Computed values

Compound & Space group & System & Method & Remark & Result \\
\hline
CH3CCH* → CH3CC* + H* on the Al-terminated Al3Ta(110) surface & - & - & RPBE//rev-vdW-DF2 & not checked against measurements & reaction energy for separately adsorbed reactants and products 0.59 eV \\
AlCpCl2 adsorbed on Al-terminated θ-CuAl2(001) & - & - & rev-vdW-DF2 & - & shortest adsorbate-surface Al-Al bond length 2.53 Å; shortest Cl-Al distance (adsorbate Cl, surface Al) 2.34 Å; longest Al–C bond in the adsorbed species 2.35 Å; longest carbon-carbon bond length in the adsorbate 1.44 Å; longest Al–Cl bond in the adsorbed species 2.52 Å \\
hydroxylated (101) face of α-cristobalite SiO2 with 4.9 OH nm⁻² present as single silanols & - & band of the Hf-Cl stretch of Cl bonded to Hf (2 modes per cell) at the reacting site after the step O-HfCl3* + H2S → O-HfCl2(SH)* + HCl (earlier: HfCl4 binds at O-H and loses Cl as HCl), simulation cell of 1.6 nm² & r2SCAN+rVV10 & such values missed their lab check in r2SCAN+rVV10; the product may have lower forms; less sure, as it couples to atoms that were held & intensity-weighted band centre (harmonic) 360 cm⁻¹; harmonic band position after H → D exchange 358 cm⁻¹ \\
amorphous InGaZnO4 & - & Ga atom (bonded to 5 O; 3.88 Å from the defect) at interstitial H (charge -1; as H on metal; nearest metals In at 2.1 Å, In at 2.1 Å, Zn at 2.7 Å, Ga at 2.7 Å and In at 2.7 Å) & r2SCAN & not checked against measurements; a learned potential made the glass; usually not the lowest form at this charge; without the cell's charged background, about 0.2 eV higher per unit of positive charge; with the core hole its sign may differ & Ga 1s binding energy shift in the initial-state approximation, relative to the Ga mean in the pristine film 0.22 eV; initial-state ΔBE(Ga 1s) vs. the same atom without the defect 0.00 eV \\
W(110) (clean surface) & - & surface W atom (bonded to 10 W, and to Cl of the adsorbate; level with the adsorbate-free surface's top heavy atom; one of 5 alike) beside the adsorbed product of the step MoO2Cl* → MoO2* + Cl* (earlier: MoO2Cl2 dissociates at its bond to Cl), coverage 0.88 × 10¹⁴ cm⁻² & RPBE ΔSCF on r2SCAN+rVV10 geometries & its lab check passed, but had no case like this; the product may have lower forms & BE(W 4f7/2) relative to the Fermi edge with single-line experimental calibration 31.16 eV; W 4f7/2 chemical shift referenced to the substrate's own W 4f7/2 line -0.24 eV \\
GeCl3–OGeH3 in an aqueous environment & - & starting species, no attack yet on the dash-marked bond & ωB97M-V/SMD//B3LYP-D4 & - & Ge-O Wiberg bond order (bond to the leaving group) 0.86; IAO net charge q(Ge) of the central atom 1.26 e; charge of the departing O atom in the intrinsic atomic orbital basis -0.91 e; E(HOMO) -11.181 eV; ε_LUMO (orbital may be diffuse) -0.117 eV \\
the reaction SiClOC(CH3)(CHC(CH3)(O))* → SiOC(CH3)(CHC(CH3)(O))* + Cl* on Ni/Si-terminated NiSi(010) (axes b < a < c) & - & - & rev-vdW-DF2 & not checked against measurements & reaction energy for separately adsorbed reactants and products 0.29 eV \\
bare Cu(111) slab & - & reaction [C6H12S]H* + RuO4 → [C6H12S]ORuO2(OH)* at a full inhibitor layer of hexanethiol (bound by HexSH → C6H13S* + ½ H2; 6.1 per nm²), supercell area of 1.48 nm² & r2SCAN+rVV10 & - & r‡(H–O) for the reacting atoms 1.19 Å; r‡(C–O) for the reacting atoms 2.55 Å; r‡(C–H) for the reacting atoms 1.35 Å \\
gas-phase dissociative electron attachment e⁻ + Hacnac → CH3NHC(CH2)CHC(O)CH3 + H⁻ & - & parent molecule: 4-methylamino-3-penten-2-one & CCSD(T)//ωB97X-D3(BJ) & not checked against measurements & thermochemical threshold at 0 K 3.15 eV \\
rutile TiO2–GeO2 with (001) superlattice ordering & - & alternating 7 and 1 cation planes, relaxed to zero stress, space group C2/m, ideal rutile axes with a ≤ b, single-domain response at constant strain and 0 K & r2SCAN+rVV10 with PBEsol's Born charges and ε∞ & this method missed its lab check; undoped rutile TiO2 comes out much too soft & smallest principal value of the zero-frequency dielectric tensor 147; median eigenvalue of the static permittivity tensor ε_s 166; maximum principal static relative permittivity 182 \\
the gas-phase reaction Al(CH3CH(CH3)O)(CH3)2 + HOSiH2OSiH2OH → Al(OSiH2OSiH2OH)(CH3CH(CH3)O)(CH3) + CH4 & - & path: direct proton transfer from the second OH; second reactant: a molecular model of a pair of neighbouring silanols; surface modeled: silica & transition-state theory with Eckart tunneling on ωB97M-V//ωB97X-D3(BJ) & not checked against measurements; overstated, as the saddle lies below the reactants & log10 k_HPL at 100 °C (k in cm³/molecule/s) -11.5; log10 k_HPL at 200 °C (k in cm³/molecule/s) -12.8; log10 k_HPL at 300 °C (k in cm³/molecule/s) -13.6; log10 k_HPL at 400 °C (k in cm³/molecule/s) -14.2 \\
the reactant complex of the gas-phase silylation MoI4 + SiH4 → Mo(SiH3)I3 + HI & - & triplet & r2SCAN-D4//ωB97X-D3(BJ) & not checked against measurements & enthalpy minus the summed enthalpies of the isolated reactants, all at 298 K -0.7 kJ/mol \\
bare NiAl(110) & - & Br atom (bonded to 2 Ni and Al of the surface) of reacted SiBr4 (split into Br3Si (on Al and Ni) and Br (on Al and Ni)), coverage 1.08 per nm² & r2SCAN+rVV10 & other products may be lower & closest Br–Ni contact distance to the surface 2.52 Å; maximum Br–Ni bond distance to the substrate 2.55 Å; bond length between adsorbate Br and surface Al 2.53 Å; z − z(top heavy atom of the adsorbate-free surface) 1.9 Å \\
α-alumina & R-3c, rhombohedral & point defect Zn_{Al}, charge 0, spin 1/2, about C1 symmetry, nucleus: Al with 6 O at 1.85 to 1.96 Å, 1.89 Å from the atom with the most spin & DD-PBE0 on HSE06 geometries & the isotropic part lacks core polarization & ²⁷Al isotropic hyperfine coupling constant -12.8 MHz; b(²⁷Al) = (A_∥ − A_iso)/2 0.55 MHz \\
free-standing rutile (P42/mnm) SnO2(100) slab with 6 cation layers & - & +2% in-plane biaxial strain, unpassivated & r2SCAN+rVV10 & this method missed its lab check & deviation of the cation interplanar spacing d_1,2 from its bulk value (planes indexed from the surface, averaged over the two film surfaces) 1.8 %; deviation of the cation interplanar spacing d_2,3 from its bulk value (planes indexed from the surface, averaged over the two film surfaces) 0.1 %; deviation of the cation interplanar spacing d_3,4 from its bulk value (planes indexed from the surface, averaged over the two film surfaces) 0.2 % \\
(111) surface of rhodium with one adatom & - & reaction Rh* + Hacac(g) → Rh(acac)* + 0.5 H2(g) at the added Rh atom (originally bonded to 3 Rh), cell area 1.55 nm² & r2SCAN+rVV10 & not checked against measurements; r2SCAN+rVV10's magnetism here may be an artefact & ligand-uptake reaction energy -1.72 eV \\
a-InGaZnO (In:Ga:Zn = 2:2:1) & - & In atom (bonded to 5 O; to 6 O without the defect; 3.87 Å from the defect) at interstitial H (charge -1; as H on metal; nearest metals Zn at 1.9 Å, In at 1.9 Å, In at 2.1 Å, In at 3.2 Å and In at 3.3 Å) & r2SCAN & such values missed their lab check, which had only other elements; a learned potential made the glass; usually not the lowest form at this charge & ¹¹⁵In quadrupolar coupling constant C_Q -284 MHz; EFG tensor asymmetry 0.14 \\
H-terminated Si(110) (one H per top-layer Si atom) & - & reaction Si-H* + PH2(tBu) → Si-PH2* + isobutane (PH2(tBu) = (tert-butyl)phosphine), supercell area of 1.25 nm² & ωB97M-V//r2SCAN+rVV10 & r2SCAN+rVV10 missed its lab check on barriers; from a constrained structure, not a true saddle & E_a from the adsorbed state 4.22 eV; apparent barrier (transition state vs. separated reactants) 3.85 eV \\
gaseous [Cu(Me-amd)]2 & - & Me-amd: N,N'-dimethylacetamidinato & ωB97M-V//PBE0-D3(BJ) & - & ground-state spin multiplicity 1 \\
structural model 3 of the Si(001)/SiO2 interface & - & Si dangling bond (backed by three Si, a centre of the Pb family) with added OH near the interface, distance from interface 1 into the Si: 0.9 Å & HSE06 & one site in one model; shallow levels aren't counted; a lower structure may be missing; includes a wider rearrangement of the stack & stable charge state throughout the Si band gap 0.00 e \\
the reactant complex of the gas-phase reaction CoCp(CO) + Si(OH)(CH3)(OSiH3)2 → CoH(OSi(CH3)(OSiH3)2)Cp(CO) & - & triplet; second reactant: a molecular model of a silanol beside a methyl; surface modeled: a low-k organosilicate & PBE0-D3(BJ)//ωB97X-D3(BJ) & not checked against measurements & enthalpy minus the summed enthalpies of the isolated reactants, all at 298 K -41.1 kJ/mol \\
amorphous In-Ga-O with In:Ga = 3:1 & - & In atom (bonded to 6 O; 2.46 Å from the defect) at interstitial H (charge -1; as H on metal; nearest metals In at 1.8 Å, In at 2.2 Å, In at 2.5 Å, In at 3.0 Å and In at 3.1 Å) & LAK on r2SCAN geometries & such values missed their lab check, which had only other elements; a learned potential made the glass; usually not the lowest form at this charge & ¹¹⁵In quadrupolar coupling constant C_Q -185 MHz \\
cubic gallium phosphide & - & - & r2SCAN & - & isotropic on-site force constant of Ga 10.9 eV/Å² \\
aqueous cleavage of the Si-O bond of Si(OH)2-O in the ring Si(OH)2O(Si(OH)2O)2 (a cluster model of strained SiO2) by H3PO4 & - & 3 additional explicit H₂O, etchant at 1 mol L⁻¹, associative reaction path & ωB97M-V/SMD//B3LYP-D4 & this method missed its lab check; the change with temperature is unreliable & ΔG‡ at 80 °C (maximum rise in G from the reactants or any prior minimum) 89.7 kJ/mol; log10(k_Eyring/s⁻¹) per bond at 80 °C with 1 mol/L etchant -0.4; ΔG‡ at 160 °C (maximum rise in G from the reactants or any prior minimum) 110.5 kJ/mol; log10(k_Eyring/s⁻¹) per bond at 160 °C with 1 mol/L etchant -0.4 \\
splitting of the Ge–N bond of Ge(OH)3-NHGe(OH)3 (a molecular model of the oxidised surface of germanium nitride) on reaction with HCl in water & - & microsolvated by 3 additional H2O, c(preassociated etchant) = 1 mol/L, associative path & r2SCAN-D4/SMD//B3LYP-D4 & this method missed its lab check & ΔG‡ at 25 °C (maximum rise in G from the reactants or any prior minimum) 29.0 kJ/mol; log10 of the reaction rate per bond in 1/s from the Eyring equation at 25 °C with the preassociated etchant complex at 1 M 7.7 \\
HfF4 (100) with one HfF4 unit added & - & reaction HfCl4* → HfCl4(g) at the added Hf atom (originally bonded to 6 F), cell area 1.52 nm² & RPBE//r2SCAN+rVV10 & not checked against measurements; a state may be metastable & etch product desorption energy -0.63 eV \\
4H-SiC & P63mc & interstitial Fe, 4H polytype, charge -1, spin 1/2, about C1 symmetry, nucleus: C with 4 Si at 1.80 to 2.03 Å and 1 Fe at 1.98 Å, 1.98 Å from the atom with the most spin & r2SCAN on HSE06 geometries & in a test radical the isotropic part was over 25% off the all-electron value & ¹³C Fermi contact term a 2.62 MHz; dipolar part of the ¹³C hyperfine interaction, (A∥ − A_iso)/2 5.23 MHz \\
reaction MoCp(CO)(NO)* → MoCp(NO)* + CO* on Mo(110) & - & - & r2SCAN+rVV10//rev-vdW-DF2 & the same calculation in rev-vdW-DF2 missed its lab check & reaction barrier measured from the adsorbed reactant 1.02 eV \\
model ruthenium native oxide, disordered RuO2 on Ru(0001), OH density 3.8 per nm² & - & reaction O-H* + Ru(EtCp)2 → O-Ru(EtCp)* + EtCpH (Ru(EtCp)2 = bis(ethylcyclopentadienyl)ruthenium) at a full inhibitor layer of (dimethylamino)trimethylsilane (bound by SiMe3(NMe2) + H* → SiC3H9* + C2H7N; 2.5 per nm²), 1.57 nm² supercell, gas pressure 10 Pa & transition-state theory on optB88-vdW//r2SCAN+rVV10 & not checked against measurements; a lower path may exist; a surface atom is drawn up, over an unknown barrier; an unconfirmed saddle; its electronic state is in doubt; one patch of a glass that a learned potential made; with estimated vibrations & Arrhenius activation energy of the reaction from the adsorbed state at 250 °C 3.11 eV; log10 of the rate constant from the adsorbed state in s⁻¹ at 250 °C -17.4; base-10 logarithm of the reverse rate coefficient in s⁻¹ at 250 °C 5.4; lg of the reactive collision probability at the surface at 250 °C -27.6 \\
free-standing Hf0.5Zr0.5O2 slab (parent phase: monoclinic P21/c, orientation: (110), cation layers: 8) & - & alternate-plane Hf/Zr ordering, ε_biaxial = -3%, bare surfaces & r2SCAN+rVV10 & this method missed its lab check & bulk-referenced out-of-plane strain between cation planes 7 and 8 (labeled from the higher-vacuum-level side) -14.5 % \\
the aqueous conversion of [Mn(NH2OH)2(H2O)4]²⁺ (octahedral, sextet, ligand bound by 1 O on N and 1 amine N, protonated at O on N and amine N) to [Mn(NH2OH)2(H2O)4]²⁺ (octahedral, sextet, ligand bound by 2 O on N, protonated at amine N ×2) & - & ligand, in any protonation state: hydroxylamine & ωB97M-V/SMD//B3LYP-D4 with no outer waters & not checked against measurements & standard Gibbs energy change at 25 °C 11.4 kJ/mol \\
AlN(10-10), with one OH on each top Al and one H on each top N, after adsorbing 4.3 HF per nm² & - & reaction HF(g) → HF(surface, split or whole), cell area 0.93 nm² & r2SCAN+rVV10 & not checked against measurements; a rebuilt layer, which a real surface needn't reach; the starting surface has a lower form & mean reaction energy between zero coverage and this coverage -2.35 eV; mean energy of reaction for raising the coverage from 2.2 per nm² to this value -2.54 eV \\